According to DFT (PBEsol), PtPdIn2 in C2/m (on the lattice of PtPdCd2) has a D(E) averaged from about 0.2 eV below to about 0.2 eV above EF of 0.306 states/eV per atom and a mean carrier speed at the Fermi energy of 9.140 10⁵ m/s.

At the DFT (PBEsol) level, YAlN2 in R-3m shows a hole eff. mass (directional harmonic avg.) of 0.444 m₀, an arithmetic mean of the Voigt and Reuss shear moduli of 101.0 GPa, a Hill-averaged Young's modulus of 259.0 GPa, an elastic stiffness c11 of 350.0 GPa and an elastic stiffness c12 of 138.6 GPa.